| Crystal | Space group | Case | Method | Result |
|---|---|---|---|---|
| TaAsTe | Immm | - | DFT (PBEsol) | density of states within about 0.2 eV of the Fermi level 0.517 states/eV per atom |
| PuSb | Fm-3m | (001) surface, 6.1 Å film | DFT (r2SCAN) | work function 4.19 eV |
| Mg4CdZn3O8 | P1 | neutral Zn monovacancy (site 2 of 3), vs. pure elements, 32 atoms/cell | SevenNet-0 (machine-learned potential) | formation energy 5.40 eV |
| LaRhSn2 | R-3m | Co substituting for Rh, 1 in 8 | r2SCAN+rVV10 | substitution energy 1.55 eV |
| Sc5Ru4Rh | P4/mmm | Zr at the Sc position (site 2 of 3), 1/20 substitution | DFT (r2SCAN) | lattice constant a 3.200 Å; lattice constant c 15.98 Å; mean distance from the doped site to its 8 nearest neighbours 2.763 Å; change in volume per atom 0.301 % |
| KBr3 | P-1 | (110) slab, 10.9 Å slab | mTASK | electron affinity 4.22 eV |
| Zr5Ag | P4/mmm | (101) slab, 6.1 Å slab | PET-OMat-S (machine-learned potential) | surface energy 1.61 J/m2 |
| Fr2Ni3Te4 | Fmmm | - | DFT (PBEsol) | formation energy -0.42 eV/atom |